Computed values

Compound  System  Method  Remark  Result
rutile phase of TiO2  (101) film strained 50% of the way to the lattice of SnO2, space group P1, the ideal rutile cell's axes  LDA  not checked against measurements; its symmetry isn't settled; undoped rutile TiO2 comes out much too soft  mean Ti polar displacement along the a axis 0.001 Å; mean polar off-centring of titanium along the b axis 0.000 Å; average c-axis polar displacement of titanium atoms 0.001 Å; polarization estimated from nominal ionic charges 0.3 μC/cm2
perovskite-structured SrTiO3  (110) film at -3% biaxial strain, space group Imm2, pseudocubic axes a ≤ b  r2SCAN+rVV10  not checked against measurements; functionals disagree on whether it's polar; omits the quantum motion that keeps real SrTiO3 non-polar  mean Ti polar displacement along the a axis 0.025 Å; mean polar off-centring of titanium along the b axis 0.025 Å; average c-axis polar displacement of titanium atoms 0.000 Å
anatase TiO2 supercell of 12 formula units with 1 Ti replaced by Ba and 1 O vacancy  lowest arrangement found, stress-free, space group P1, the ideal anatase cell's axes a ≤ b  r2SCAN+rVV10  not checked against measurements; the anatase cell is partly reconstructed; includes local shifts around the defects  mean Ti polar displacement along the a axis 0.054 Å; mean polar off-centring of titanium along the b axis 0.001 Å; average c-axis polar displacement of titanium atoms 0.041 Å; polarization estimated from nominal ionic charges 14.9 μC/cm2
perovskite SrTiO3 supercell of 4 formula units with 2 O replaced by N and another 1 O removed  lowest arrangement found, stress-free, space group P1, pseudocubic axes a ≤ b ≤ c  r2SCAN+rVV10  not checked against measurements; omits the quantum motion that keeps real SrTiO3 non-polar; includes local shifts around the defects  mean Ti polar displacement along the a axis 0.003 Å; mean polar off-centring of titanium along the b axis 0.082 Å; average c-axis polar displacement of titanium atoms 0.015 Å
(001) superlattice composed of the perovskites SrTiO3 and BaTiO3  3 and 1 cation planes in turn, stress-free, space group Cm, pseudocubic axes a ≤ b  r2SCAN+rVV10  not checked against measurements; its symmetry isn't settled; omits the quantum motion that keeps real SrTiO3 non-polar  mean Ti polar displacement along the a axis 0.053 Å; mean polar off-centring of titanium along the b axis 0.053 Å; average c-axis polar displacement of titanium atoms 0.067 Å
rutile-type TiO2–SiO2 superlattice with (100) interfaces  2 and 2 cation planes in turn, stress-free, space group Pmn21, the ideal rutile cell's axes  LDA  not checked against measurements; undoped rutile TiO2 comes out much too soft  mean Ti polar displacement along the a axis 0.000 Å; mean polar off-centring of titanium along the b axis 0.034 Å; average c-axis polar displacement of titanium atoms 0.000 Å; polarization estimated from nominal ionic charges 5.5 μC/cm2
TiO2 in the rutile structure with Hf occupying 1 of the Ti sites in 8 formula units  (101) film clamped to the lattice of MoO2, space group P1, the ideal rutile cell's axes  PBEsol  not checked against measurements; for one orientation of the dopants; undoped rutile TiO2 comes out much too soft; includes local shifts around the defects  mean Ti polar displacement along the a axis 0.027 Å; mean polar off-centring of titanium along the b axis 0.031 Å; average c-axis polar displacement of titanium atoms 0.006 Å
rutile TiO2 with 1 Al for Ti and 1 interstitial Li in 8 formula units  lowest arrangement found, stress-free, space group P1, the ideal rutile cell's axes a ≤ b  LDA  not checked against measurements; undoped rutile TiO2 comes out much too soft; includes local shifts around the defects  mean Ti polar displacement along the a axis 0.046 Å; mean polar off-centring of titanium along the b axis 0.002 Å; average c-axis polar displacement of titanium atoms 0.017 Å
Ruddlesden-Popper Ba2TiO4  (001) film at 0% biaxial strain, space group Fmm2, the ideal Ruddlesden-Popper cell's axes a ≤ b  r2SCAN+rVV10  not checked against measurements; functionals disagree on whether it's polar  mean Ti polar displacement along the a axis 0.061 Å; mean polar off-centring of titanium along the b axis 0.061 Å; average c-axis polar displacement of titanium atoms 0.000 Å
Ruddlesden-Popper Sr3Ti2O7 in which potassium occupies 1 of the Sr sites and tantalum occupies 1 of the Ti sites in each 2-formula-unit cell  lowest arrangement found, stress-free, space group C2, the ideal Ruddlesden-Popper cell's axes a ≤ b  LDA  not checked against measurements; its symmetry isn't settled; includes local shifts around the defects  mean Ti polar displacement along the a axis 0.000 Å; mean polar off-centring of titanium along the b axis 0.000 Å; average c-axis polar displacement of titanium atoms 0.017 Å
rutile TiO2 supercell (8 formula units) containing 1 interstitial H plus 1 Al substituting for Ti  lowest arrangement found, (001) film at +2% biaxial strain, space group P1, the ideal rutile cell's axes a ≤ b  LDA  not checked against measurements; undoped rutile TiO2 comes out much too soft; includes local shifts around the defects  mean Ti polar displacement along the a axis 0.051 Å; mean polar off-centring of titanium along the b axis 0.004 Å; average c-axis polar displacement of titanium atoms 0.050 Å; polarization estimated from nominal ionic charges 12.1 μC/cm2
anatase TiO2 with 4 F for O and 1 Ti vacancy in 8 formula units  lowest arrangement found, stress-free, space group P2, the ideal anatase cell's axes a ≤ b  LDA  not checked against measurements; includes local shifts around the defects  mean Ti polar displacement along the a axis 0.012 Å; mean polar off-centring of titanium along the b axis 0.012 Å; average c-axis polar displacement of titanium atoms 0.000 Å; polarization estimated from nominal ionic charges 3.1 μC/cm2
rutile TiO2 supercell (8 formula units) with 1 Al substituting for Ti and 1 F for O  lowest arrangement found, (101) film clamped to the lattice of RuO2, space group P1, the ideal rutile cell's axes  PBEsol  not checked against measurements; for one orientation of the dopants; undoped rutile TiO2 comes out much too soft; includes local shifts around the defects  mean Ti polar displacement along the a axis 0.014 Å; mean polar off-centring of titanium along the b axis 0.014 Å; average c-axis polar displacement of titanium atoms 0.054 Å; polarization estimated from nominal ionic charges 9.8 μC/cm2
TiO2 in the rutile structure with Zr occupying 2 of the Ti sites in 8 formula units  one quasi-random cell, stress-free, space group P1, the ideal rutile cell's axes a ≤ b  r2SCAN+rVV10  not checked against measurements; undoped rutile TiO2 comes out much too soft; includes local shifts around the defects  mean Ti polar displacement along the a axis 0.029 Å; mean polar off-centring of titanium along the b axis 0.071 Å; average c-axis polar displacement of titanium atoms 0.012 Å
perovskite cell of 8 SrTiO3 units with 4 of its strontium atoms replaced by calcium  one quasi-random cell, (001) film clamped to the lattice of SrMoO3, space group Pm, pseudocubic axes a ≤ b  r2SCAN+rVV10  not checked against measurements; the perovskite cell's tilts and polarity may come from its cation order; for one orientation of the dopants; omits the quantum motion that keeps real SrTiO3 non-polar; includes local shifts around the defects  mean Ti polar displacement along the a axis 0.185 Å; mean polar off-centring of titanium along the b axis 0.112 Å; average c-axis polar displacement of titanium atoms 0.000 Å
perovskite cell of 4 SrTiO3 units with 1 of its titanium atoms replaced by hafnium  (001) film at 0% biaxial strain, space group P1, pseudocubic axes a ≤ b  PBEsol  not checked against measurements; for one orientation of the dopants; omits the quantum motion that keeps real SrTiO3 non-polar; includes local shifts around the defects  mean Ti polar displacement along the a axis 0.060 Å; mean polar off-centring of titanium along the b axis 0.058 Å; average c-axis polar displacement of titanium atoms 0.085 Å